r²SCAN on HSE06 geometries gives Ir on Ti's site in rutile TiO2 in P42/mnm (charge +3, spin 1, about D2h symmetry, nucleus: O with 3 Ti at 1.94 to 2.00 Å, 4.56 Å from the atom with the most spin, mean of 8 alike) (remark: the ground state is unsure; the sign means little, as η is near 1) a ¹⁷O NQCC of -1.15 MHz.